Calculated properties

| Formula | Space group | System | Method | Remark | Specific surface energy [J/m²] |
|---|---|---|---|---|---|
| perovskite KUO₃(1 0 0) slab | - | - | DFT (r2SCAN) | - | 0.91 |
| V₇W₂Mo₂(1 1 2̄) slab | C2/m | - | DFT (r2SCAN) | - | 3.11 |
| Mn₂Fe₃Al(0 0 1) slab | Cmmm | - | DFT (r2SCAN) | - | 2.32 |
| chalcopyrite CdGeP₂(1 0 0) slab | - | - | r²SCAN+rVV10 | - | 0.96 |
| Pb₄SnTeS₄(101̄7) slab | R3m | - | r²SCAN+rVV10 | - | 0.38 |
| TiCrMn(1 1 1) slab | Amm2 | - | DFT (r2SCAN) | - | 2.33 |
| Li₅Zr₃Se₈(011̄5) slab | R3̄m | - | r²SCAN+rVV10 | - | 0.60 |
| C15 NaPt2 | Fd-3m | (311) surface | DFT (r2SCAN) | - | 1.43 |
| Y₃Cu(0 1 0) slab | Pnma | - | DFT (r2SCAN) | - | 1.10 |
| Cs₂LiTlF₆(1 1 0) slab | Fm3̄m | - | DFT (r2SCAN) | - | 0.31 |
| chalcopyrite MgSnAs₂(1 0 3) slab | - | - | DFT (r2SCAN) | - | 0.73 |
| Mg₂AgCd₈(1 0 3) slab | P4/mmm | - | DFT (r2SCAN) | perhaps lowered by a distortion | 0.64 |
| cordierite (Mg₂Al₄Si₅O₁₈) | - | (1 0 0) facet | DFT (r2SCAN) | perhaps lowered by a distortion | 1.61 |
| Pd₃Cu₅(0 1 0) slab | Cmmm | - | DFT (r2SCAN) | - | 1.71 |
| Sn3Se4 | Cmmm | (110) surface | r²SCAN+rVV10 | - | 0.24 |
| half-Heusler TiPdSn(1 0 0) slab | - | - | DFT (r2SCAN) | - | 1.69 |